Simulation summary

According to hybrid DFT (HSE06), tin replacing hafnium in hafnon (hafnium silicate) (lowest-energy structure taken separately for each charge) (remark: not checked against measurements) has a relaxation volume (charge +1, Fermi level at the valence band top) of -0.1 Å³ and a relaxation volume (charge +1, Fermi level at the conduction band bottom) of 3.8 Å³.